Formula; System; Method; Remark; Interatomic potential energy U(r) at r = 0.2 Å [eV]; Interatomic potential energy U(r) at r = 0.25 Å [eV]; Interatomic potential energy U(r) at r = 0.3 Å [eV]; Interatomic potential energy U(r) at r = 0.35 Å [eV]; Interatomic potential energy U(r) at r = 0.4 Å [eV]; Interatomic potential energy U(r) at r = 0.45 Å [eV]
free pair of neutral argon and vanadium atoms; lowest electronic state found, relative to the separate atoms; scalar-relativistic MP2; not checked against measurements; 7988.6; 5100.0; 3350.2; 2290.9; 1616.2; 1169.5